HSE06 run on ZnIn2SnP4 (zinc indium tin phosphide) (I-42m, tetragonal), V_Zn defect (remark: further charges may be stable) finished: transition level above valence band (+2/-2) = 0.54 eV, transition level below conduction band (+2/-2) = 0.92 eV
DD-RSH-CAM run on Ag2Cd3P10 (silver cadmium phosphide) (R3m, rhombohedral), Se_P defect, Wyckoff 9b, (x, y, z) = (0.18, 0.82, 0.24) (remark: further charges may be stable) finished: transition level above valence band (+1/-1) = 1.20 eV, transition level below conduction band (+1/-1) = 0.27 eV
DD-RSH-CAM run on Li2Ba2SbAs (P-6m2, hexagonal), V_Sb defect (remark: further charges may be stable) finished: transition level above valence band (+2/+1) = 0.49 eV, transition level below conduction band (+2/+1) = 0.96 eV, transition level above valence band (+1/0) = 1.43 eV, transition level below conduction band (+1/0) = 0.01 eV
PBE0 run on rhombohedral LAO (R-3c, rhombohedral), V_Al-V_O pair (remark: the host may rearrange around v_Al–v_O(+2); the host may rearrange around v_Al–v_O(+1); a level of v_Al–v_O may be missing) finished: transition level above valence band (+2/+1) = 1.33 eV
r2SCAN with HSE06 band edges run on Hg2P2O7·2H2O (P-1, triclinic), V_H defect, on the 2i (0.42, 0.96, 0.25) site finished: transition level above valence band (0/-1) = 1.75 eV, transition level below conduction band (0/-1) = 2.02 eV
DD-RSH-CAM run on CaYCuTeSe2 (Cmcm), Te vacancy (remark: further charges may be stable) finished: transition level above valence band (+2/0) = 0.69 eV, transition level below conduction band (+2/0) = 1.06 eV
HSE06 run on cubic scandia, Fe_i defect (remark: further charges may be stable; this method failed its lab check on such levels) finished: transition level above valence band (+4/+3) = 0.26 eV, transition level above valence band (+3/+2) = 1.50 eV, transition level above valence band (+2/+1) = 3.01 eV, transition level below conduction band (+2/+1) = 2.70 eV
HSE06 run on copper indium telluride (I-42d, tetragonal), F_Te defect finished: transition level above valence band (+1/-1) = 0.72 eV, transition level below conduction band (+1/-1) = 0.31 eV
r2SCAN with HSE06 band edges run on Bi6ZnO7(PO4)2 (C2, monoclinic), O_i defect finished: transition level above valence band (+3/+2) = 0.80 eV
r2SCAN with HSE06 band edges run on W2O3(PO4)2 (Pnma), interstitial W finished: transition level above valence band (+4/+3) = 2.72 eV, transition level below conduction band (+4/+3) = 1.24 eV
HSE06 run on monoclinic GeP (C2/m), O on P's site, site 4i at 0.34 0 0.32 (remark: further charges may be stable) finished: transition level above valence band (+1/-1) = 0.36 eV, transition level below conduction band (+1/-1) = 0.75 eV
DD-RSH-CAM run on Mg4TiN4 (magnesium titanium nitride) (P-1, triclinic), Ti_i defect finished: transition level above valence band (+4/+3) = 1.39 eV, transition level below conduction band (+4/+3) = 1.86 eV, transition level above valence band (+3/+2) = 2.38 eV, transition level below conduction band (+3/+2) = 0.87 eV
HSE06 run on a-Nb28.57O71.43, Ni_i defect, average over sites (remark: this method failed its lab check; a learned potential made the glass; the carrier often lies away from the defect) finished: transition level above valence band (+4/+3) = 1.74 eV, transition level below conduction band (+4/+3) = 2.58 eV, transition level above valence band (+4/+2) = 1.42 eV, transition level below conduction band (+4/+2) = 2.89 eV
r2SCAN with HSE06 band edges run on hafnia (Pca2_1, orthorhombic), vanadium replacing Hf (remark: further charges may be stable) finished: transition level above valence band (+1/0) = 2.17 eV, transition level below conduction band (+1/0) = 3.91 eV, transition level above valence band (0/-1) = 2.76 eV, transition level below conduction band (0/-1) = 3.32 eV, transition level above valence band (-1/-2) = 4.55 eV, transition level below conduction band (-1/-2) = 1.53 eV
r2SCAN+rVV10 with HSE06 band edges run on MgHgTe2 (I-42d), interstitial Hg (remark: further charges may be stable) finished: transition level above valence band (+2/0) = 0.94 eV, transition level below conduction band (+2/0) = 0.69 eV
HSE06 run on Sr2RhTaO6 (strontium rhodium tantalum oxide) (I4/m, tetragonal), Rh_Sr defect finished: transition level above valence band (0/-1) = 2.02 eV, transition level below conduction band (0/-1) = 1.00 eV, transition level above valence band (-1/-2) = 2.90 eV, transition level below conduction band (-1/-2) = 0.12 eV
HSE06 run on rhombohedral indium(III) oxide, V_In defect (remark: further charges may be stable) finished: transition level above valence band (-1/-2) = 1.91 eV, transition level below conduction band (-1/-2) = 0.83 eV, transition level above valence band (-2/-3) = 1.91 eV, transition level below conduction band (-2/-3) = 0.83 eV
r2SCAN with HSE06 band edges run on LiNbO3-type zinc metatitanate (R3c, rhombohedral), V_Ti defect finished: transition level above valence band (+1/0) = 1.50 eV, transition level below conduction band (+1/0) = 3.07 eV, transition level above valence band (0/-4) = 1.57 eV, transition level below conduction band (0/-4) = 3.00 eV
HSE06 run on Ag2BeGeSe4 (I-4, no. 82), Ho dopant on an Ag site, 2c position, (x, y, z) = (0, 0.5, 0.25) (remark: further charges may be stable; 4f levels left out) finished: transition level above valence band (+2/+1) = 1.11 eV, transition level below conduction band (+2/+1) = 0.58 eV, transition level above valence band (+1/0) = 1.19 eV, transition level below conduction band (+1/0) = 0.50 eV
r2SCAN+rVV10 with HSE06 band edges run on alpha-molybdenum ditelluride, Mo_i defect finished: transition level above valence band (+1/0) = 0.71 eV, transition level below conduction band (+1/0) = 0.48 eV, transition level above valence band (0/-1) = 1.13 eV, transition level below conduction band (0/-1) = 0.05 eV
r2SCAN with HSE06 band edges run on BaBi2B4O10 (P21/c), V on Bi's site, site 4e at 0.27 0.65 0.63 finished: transition level above valence band (-1/-3) = 4.17 eV, transition level below conduction band (-1/-3) = 0.53 eV
HSE06 run on rutile GeO2 (P42/mnm), Ge vacancy finished: transition level above valence band (+2/+1) = 0.21 eV, transition level below conduction band (+2/+1) = 3.52 eV
r2SCAN+rVV10 with HSE06 band edges run on germanium(II) oxide (Pca2_1, orthorhombic), Mg_Ge defect (remark: further charges may be stable) finished: transition level above valence band (0/-2) = 1.90 eV, transition level below conduction band (0/-2) = 0.81 eV
HSE06 run on Cu3PSe3S (Cm), interstitial H finished: transition level above valence band (+1/-1) = 0.49 eV, transition level below conduction band (+1/-1) = 0.64 eV